Crystal  Space group  System  observed  Functional  Remark  Result
Si₃Ge₃N₈  Pm, #6  (001) biaxial strain, ε∥ = -2.25%, ε⊥ = 0  -  PBEsol  -  electron band mass 0.40 m0
Sr6Mn2Mo3O18  P1  -  -  PBE+U  -  highest spin moment of any atom 3.820 μ_B
Hf₂N₂Se  P3̄m1, #164  fixed Hf₂N₂S cell  -  r2SCAN  -  electron band mass 0.43 m0
CdSn₃O₄ (cadmium tin oxide)  P4mm, #99  -  -  MACE-MPA-0 (machine-learned potential)  doubtful: it includes the strain energy of another functional's geometry  formation enthalpy -1.3 eV/atom
Pb₂SSe  P4/nmm, #129  -  -  rev-vdW-DF2  -  formation enthalpy -0.6 eV/atom
BaSrHfSnO6  F-43m  +1.5% uniaxial strain along [110]  -  HSE06@PBE  -  calculated band gap 5.8 eV
Ga₂InPSb₂  I4̄m2, #119  -  -  PBE  -  cell volume per atom 29 Å³/atom
Fe₉PtPdNi intermetallic  Amm2, #38  (100) in-plane biaxial strain of -1.5%  -  EAM (force field)  -  cell volume per atom 12 Å³/atom
In₅AlP₆ (indium aluminum phosphide)  Cm, #8  -  -  PBE  -  electron band mass 0.07 m0
Al4P3As  Amm2  -  -  WC  doubtful: it includes the strain energy of another functional's geometry  formation enthalpy -0.6 eV/atom
TaIrO₄ (tantalum iridium oxide)  P2₁/c, #14  under 20 GPa  -  r2SCAN  -  d_max from Ta to its first coordination shell 1.996 Å; relative volume change -5.654 %
GaLiCs₂H₄F₂  C2/m, #12  -  -  PBEsol  without LO-TO splitting  highest Γ-point phonon frequency 1492 cm⁻¹
LiLaOS  P4/nmm, #129  -  -  PBE  -  crystallographic density Dx 4.527 g/cm³; mean distance to the closest neighbouring atom 2.414 Å; lattice parameter a 4.024 Å; cell parameter along the c axis 8.785 Å; mean bond length between the Li site and its 8 nearest neighbours 2.652 Å
TaBaSbO₆  F4̄3m, #216  fixed SrTaSbO₆ cell  -  LAK  doubtful  hole eff. mass (directional harmonic avg.) 1.465 m0
Cs₂GeCl₆ (cesium hexachlorogermanate)  Fm3̄m, #225  -  formation enthalpy = -1451 kJ/mol (single crystal, 298 K)  MACE-MPA-0 (machine-learned potential)  -  formation enthalpy -1.5 eV/atom
TiSnO₂S₂  Cmmm, #65  -  -  PBEsol  -  crystallographic density Dx 4.680 g/cm³; mean distance to the closest neighbouring atom 2.186 Å; lattice parameter a 6.726 Å; b 8.443 Å; cell parameter along the c axis 3.282 Å; mean bond length between the Sn site and its 2 nearest neighbours 2.169 Å